Simulation summary

[harmonic transition-state theory on optB88-vdW//rev-vdW-DF2] elementary step CHCHCHC(C)CH* → CHCHCH* + CHCC* on Ni-terminated δ-phase Ni2Si(100) (b < a < c setting) (remark: the same calculation in rev-vdW-DF2 missed its lab check on barriers): log10 k_fwd (s⁻¹) at 200 °C = -2.9, log10 k_fwd (s⁻¹) at 300 °C = 0.0, log10 k_fwd (s⁻¹) at 400 °C = 2.0, log10 of the reverse reaction rate per site in s⁻¹ at unit coverages and 300 °C = 2.9
[r2SCAN+rVV10] W(110) (clean surface), reaction Mo(PhEt)2 → C16H19Mo* + H* (by C-H scission; Mo(PhEt)2 = bis(ethylbenzene)molybdenum), supercell area of 1.13 nm² (remark: crowded by its periodic images): dTS(C–H) of the bond cleaved in the reaction = 1.36 Å, minimum possible magnitude of the transition state's imaginary frequency = 387 cm-1, zero-point energy difference between the transition state and the separated reactants = -0.41 eV
[ωB97M-V//r2SCAN+rVV10] Si(100)-2×1 with both atoms of every dimer capped by a single H, reaction Si-H* + BCl3 → Si-BCl2* + HCl (ligand exchange on a hydrogen-ended surface), surface supercell of 1.18 nm² (remark: not checked against measurements): adsorption energy of the reactant before it reacts (negative values mean binding) = -0.33 eV, energy change on going from the separated reactants to the separated products = 0.55 eV, energy change from separated reactants to products still adsorbed on the surface = 0.35 eV, desorption energy E_des (gaseous product) = 0.20 eV
[r2SCAN+rVV10//rev-vdW-DF2] surface reaction AlH2(acac)(ads) → AlH2(ads) + acac(ads) on Al/Ni-terminated NiAl(110), acac: acetylacetonate (remark: this method puts whole depositions too far uphill): energy change of the surface reaction, each species adsorbed on its own = 1.26 eV